According to RPBE, O at the Ru(0001)/TiN(111) coincidence interface with N-terminated TiN (1.01 nm² of interface per solute atom, surface cell ratio 16:13, relative rotation 13.9°, residual TiN strain 0.3% / 0.3%) (remark: not checked against measurements; an idealized interface, with no sites tried inside the TiN) has a segregation energy from an interstitial site in bulk Ru (negative if bound) (most stable site) of -2.03 eV.
According to r2SCAN+rVV10, the ligand transfer F* + SiBr4 → Br* + SiFBr3, which hands Br to the added Al atom (originally bonded to 5 F) on α-AlF₃(01-12) + 1 AlF₃ (surface area of 1.92 nm² per cell) has a Bader charge of the reacting Al atom at the transition state of 2.60 e, a Bader charge of the reacting F atom at the transition state of -0.92 e, a Bader charge of the reacting Si atom at the transition state of 2.73 e and a Bader charge of the reacting Br atom at the transition state of -0.66 e.